PET-OMat-S (machine-learned potential) run on Ag2Li(0001) (P-3m1, #164), 13.6 Å thin film finished: surface energy = 0.53 J/m²
DFT-PBE run on rutile VO2 (P42/mnm), (100) surface, 6.8 Å film (remark: doubtful: it includes the strain energy of another functional's geometry) finished: surface energy = 0.58 J/m²
DFT (LDA) run on Al3Ga2As5(11-20) (Cm, #8), 4.0 Å thin film (remark: doubtful: it includes the strain energy of another functional's geometry) finished: surface energy = 0.75 J/m²
MEAM (force field) run on AlPd(001) (P213, #198), 9.8 Å thin film finished: surface energy = 1.29 J/m²
rigid-ion Morse (force field) run on bridgmanite (MgSiO3), (001) face, 7.1 Å thin film finished: surface energy = 1.85 J/m²
DFT-PBEsol run on GaAlSb2 (R3m), (11-20) surface, 6.5 Å film finished: surface energy = 0.62 J/m²
MACE-MPA-0 (machine-learned potential) run on Ti2N2O(110) (Cmc21, #36), 5.2 Å thin film finished: surface energy = 1.06 J/m²
DFT-PBEsol run on Ga (Cmce), (001) surface, 13.4 Å film finished: surface energy = 0.74 J/m² [experimental value: Ga (Cmce): mean surface energy = 0.77 J/m² (293 K)]